DFT results

Q: What does PET-OMAD-S (machine-learned potential) give for YZr3N4 (space group P63/mmc)?
A: The elastic stiffness constant C44 is 151.7 GPa, the VRH Poisson's ratio is 0.239, the longitudinal wave velocity of the polycrystalline aggregate is 7.504 km s⁻¹, the vt (polycrystal) is 4.394 km s⁻¹ and the θD from elastic constants is 628.5 K.

Q: What does DFT (PBEsol) give for post-perovskite Ga2O3 (remark: without LO-TO splitting)?
A: The ω_max(Γ) is 630 cm-1.
Measurements on Ga2O3 (β, C2/m) find a highest zone-centre phonon of 763 cm⁻¹ (298 K, Ag(10), highest Raman-active mode).

Q: What does r2SCAN meta-GGA give for Mo2Nb2TaW6 (space group Cm, #8) (-3% biaxial strain in the (100) plane)?
A: The density of states within about 0.4 eV of the Fermi energy is 0.419 states/eV per atom, the energy relative to the unstrained structure is 46.34 meV per atom and the direction-averaged in-plane stress σip (positive for tension) is -15.63 GPa.

Q: What does DFT (PBEsol) give for Ba2BiSbO6 (space group R-3) (-0.5% biaxial strain in the (0001) plane)?
A: The calculated band gap is 1.83 eV.

Task: estimate the HSE06 hybrid DFT result for AgGeRh2 (space group P4/mmm, #123) (P4/mmm order with 67% unlike pairs).
Answer: calculated band gap 0.00 eV

Q: What does MACE-MPA-0 (machine-learned potential) give for Cs2NaO9Ta3 (space group P-3m1, #164)?
A: The lowest optical-branch frequency at the BZ center (negative for an imaginary mode) is -189.1 cm-1.

Q: What does r²SCAN+D3(BJ) give for NbS2H (space group R3m)?
A: The electron band mass is 0.72 m_0.

Task: estimate the PET-OMat-S (machine-learned potential) result for CoIn6 (space group P4/mmm, #123) (-1% uniaxial strain along [100]).
Answer: atomic volume 24.0 A^3/atom

Q: What does r2SCAN meta-GGA give for CrF6Na (space group Fm-3m, #225)?
A: The ΔHf is -2.55 eV/atom.

Task: estimate the DFT (PBEsol) result for Ir3P2 (space group P-4m2, #115).
Answer: density of states within about 0.2 eV of the Fermi energy 0.627 states/eV per atom

Task: estimate the SevenNet-0 (machine-learned potential) result for AsO8Sc2V (space group Amm2, #38).
Answer: atomic volume 13.4 A^3/atom

Task: estimate the RS-DDH result for Cs4RbAuO2Te (space group P4/mmm).
Answer: calculated min. direct gap 3.136 eV

Q: What does AK13 give for Rb2NaNF6 (space group Fm-3m) (on the lattice of Cs2NaNF6)?
A: The electron band mass is 3.98 m_0.

Task: estimate the r²SCANh result for BaCl4Sn (space group P4/mmm, #123).
Answer: atomic volume 30.0 A^3/atom

Task: estimate the HSE06+D3(BJ) result for laitakarite (Bi4Se3) (+1.2% uniaxial strain along [0001]).
Answer: energy relative to the unstrained structure 0.498 meV per atom and uniaxial stress (+ tensile, − compressive) 0.444 GPa

Q: What does r2SCAN meta-GGA give for Pt5LiAg2 (space group I4/mmm) (-3% biaxial strain in the (001) plane)?
A: The atomic volume is 14.8 A^3/atom.